DFT results

When a Cu-on-B substitution in cubic boron nitride (charge +1, spin 3/2, about Td symmetry, nucleus: B with 4 N at 1.54 to 1.57 Å, 2.61 Å from the atom with the most spin, mean of 12 alike) is calculated with PBEsol on HSE06 geometries (remark: the sign means little, as η is near 1), the quadrupole coupling eQVzz/h of ¹¹B is -0.22 MHz.